Calculated properties

At the PBEsol on HSE06 geometries level, Zn on the Ga site in β-gallia (charge +1, spin 1, on the Ga site with 4 O at a mean 1.84 Å, about Cs symmetry, nucleus: Ga with 6 O at 1.92 to 2.06 Å, 2.04 Å from the atom with the most spin, mean of 2 alike) (remark: the isotropic part lacks core polarization) shows an A$_{iso}$(⁶⁹Ga) of -22.0 MHz and a ⁶⁹Ga anisotropic hyperfine parameter b (A∥ = a + 2b) of 0.14 MHz.

According to r2SCAN meta-GGA, an O atom (bonded to 2 Ga and 1 Zn; 2.64 Å from the defect) at interstitial H (charge -1; as a hydroxyl; nearest metals Zn at 2.5 Å, Ga at 2.7 Å, In at 2.9 Å, Ga at 3.3 Å and Ga at 3.6 Å) in amorphous InGaZnO4 of low density (5.24 g/cm³) (remark: such values missed their lab check; a learned potential made the glass; metals trap two of the electrons, and in HSE06 such forms are almost never as stable as charge +1; includes a lasting rearrangement of the glass) has a ¹⁷O quadrupolar coupling constant C_Q of 3.74 MHz and a quadrupolar asymmetry parameter η$_{Q}$ of 0.59.

According to r²SCAN+rVV10, dicobalt hexacarbonyl tert-butylacetylene adsorbed on hydroxylated bixbyite Y2O3(111), with 3.1 bridging OH per nm² (adsorbed without dissociation, 0.52/nm²) has a slab deformation energy of 1.73 eV, a ΔE$_{def}$ of the adsorbate of 2.00 eV, an interaction energy (E$_{int}$) of the distorted fragments, adsorbate and surface of -5.70 eV and an E$_{c}$^nl contribution to E$_{ads}$ of -0.68 eV.

According to PBE0-D3(BJ) on r²SCAN+rVV10 geometries, the reaction Y-O + H2O → Y-OH + H-O of one molecule with one Y-O bond in amorphous Y2Si2O7 (at one 2.19 Å bond picked as typical, with the attacked Y bonded to 7 O, and the leaving O to 1 Si and 2 Y at angles of 108° and 141° to the bond) (remark: a learned potential made the glass; the attacked bond doesn't fully break) has a computed E$_{g}$(Γ) at the transition state of 6.62 eV and a computed HOMO–LUMO gap of the product cell at Γ of 6.65 eV.

At the r2SCAN meta-GGA level, interstitial O in amorphous In-Zn oxide (In:Zn = 1:1) (at a site where it rests at charge 0 as a peroxide ion, with O bonded to Zn at 1.98 Å, Zn at 2.10 Å, In at 2.62 Å, and O bonded to Zn at 2.03 Å, In at 2.11 Å) (remark: a learned potential made the glass; not checked against measurements, and a related check on crystals missed; the RPA puts such levels lower in energy; one site in one model) shows a (0/2-) thermodynamic transition level below the conduction band edge of 0.36 eV.

According to r2SCAN meta-GGA, brittle cleavage parallel to the (100) crystallographic plane of carbon in Fd$\bar{3}$m (bulk interplanar distance at the cut d = 0.89 Å) (remark: on a k-mesh that may miss the band edges) has a computed bandgap at a rigid opening displacement of 0.15 Å of 4.01 eV, a computed bandgap at a rigid opening displacement of 0.3 Å of 3.09 eV, a computed bandgap at a rigid opening displacement of 0.45 Å of 1.74 eV, a computed bandgap at a rigid opening displacement of 0.56 Å of 0.66 eV, a computed bandgap at a rigid opening displacement of 0.6 Å of 0.25 eV and a computed bandgap at a rigid opening displacement of 0.8 Å of 0.00 eV.

According to ωB97M-V//ωB97X-D3(BJ), gaseous CH3CHSH (remark: not checked against measurements) has an adiabatic IE of 6.85 eV.

According to r²SCAN+rVV10 with HSE06 band edges, Ni in an interstitial position in 2H-molybdenum(IV) selenide (remark: a lower state may be missing; less sure for a partly filled d or f shell) has a (1+/0) thermodynamic transition level above the valence band edge of 0.21 eV and a (1+/0) thermodynamic transition level below the conduction band edge of 1.18 eV.

According to ωB97M-V/C-PCM//B3LYP-D4, the aqueous oxidation of the Si-Ge bond of Si(GeH3)(OH)2-GeH3 (a cluster model of SiGe) by peracetic acid with HF (3 extra explicit H2O, preassociated etchant at 1 mol/L, multistep oxidation) (remark: this method missed its lab check) has a G$_{rel}$ of the reactant complex (RC) at 25 °C, with the infinitely separated reactants set to zero of 13.7 kJ mol⁻¹, a Gibbs free energy difference ΔG at 25 °C of transition state 1 (Si-O formation accompanied by H transfer) with respect to the sum of the isolated reactants of 71.6 kJ mol⁻¹, a ΔG$_{IM}$ relative to the sum of the isolated reactants (adduct intermediate, T = 25 °C) of 58.4 kJ mol⁻¹, a Gibbs free energy of TS2 (Ge–O bond formation, Si–Ge and O–O bond cleavage) relative to the separated reactants at 25 °C of 83.4 kJ mol⁻¹ and a Gibbs free energy change from the separated reactants to the product complex at 25 °C of -471.5 kJ mol⁻¹.

According to r²SCAN-D4//ωB97X-D3(BJ), cleavage of the BH–O bond in gas-phase B(O)H (remark: not checked against measurements) has a bond cleavage energy at 0 K of 9.85 eV.

According to RPBE//rev-vdW-DF2, the reaction MeCpH* → (MeCp)* + H* on Ir(111) (MeCpH: 1-methylcyclopentadiene) has an E$_{a}$ from the adsorbed reactant of 0.66 eV and an E$_{a}$,app (from the gas-phase reactant) of -0.13 eV.

According to PBEsol ΔSCF on r²SCAN+rVV10 geometries, a C atom (in C2H6Al; bonded to 3 H and Al) of the adsorbed product of the step AlMe3 → AlMe2* + Me* on clean (110) surface of tungsten (adsorbed at a surface density of 0.88 × 10¹⁴ per cm²) (remark: its lab check passed, but had no case like this; the product may have lower forms) has a C 1s core-level binding energy relative to E$_{F}$ (calibrated against one experimental peak) of 283.38 eV.

At the r²SCAN-D4//ωB97X-D3(BJ) level, gaseous SbBr3 (name: antimony tribromide) (remark: not checked against measurements) shows a vertical IE of 9.69 eV, an adiabatic IE of 9.55 eV, a vertical electron affinity of 0.71 eV, an adiabatic electron affinity (EA_a) of 2.09 eV and a vertical detachment energy (VDE) of the anion of 3.49 eV.

According to HSE06 (relaxed in HSE06), the O-site N dopant in amorphous InGaZnO (In/Ga/Zn = 2/1/1) (on a threefold O site with Ga (1.83, 1.88 Å) and In (2.12 Å) neighbors in the defect-free host, Fermi energy at the conduction band edge, with respect to ½N$_{2}$ and ½O$_{2}$) (remark: a learned potential made the glass; not checked against measurements, and a related check on crystals missed; one site in one model) has an E$_{f}$ (q = +1) of 5.31 eV, an E$_{f}$ (q = 0) of 4.73 eV and an E$_{f}$ (q = -1) of 3.89 eV.

According to r²SCAN on HSE06 geometries, interstitial P in zinc-blende InP in F-43m (charge 0, spin 1/2, about Cs symmetry, nucleus: P with 4 In at 2.53 to 2.56 Å, 4.93 Å from the atom with the most spin, mean of 2 alike) (remark: the isotropic part lacks core polarization) has an isotropic ³¹P hyperfine coupling constant of 70.4 MHz and a b(³¹P) (A∥ = a + 2b) of 9.58 MHz.

According to r2SCAN meta-GGA, Cr on the Hf site in monoclinic hafnium dioxide (N↑ − N↓ equivalent to 2 μB at q = 0 and 3 μB at q = -1) (remark: such barriers missed their lab check, and real ones can be far lower) has an electron capture barrier E$_{b}$ (classical, CCD, initial charge state q = 0) of 1.17 eV and a Marcus electron-capture barrier, q = 0 of 1.51 eV.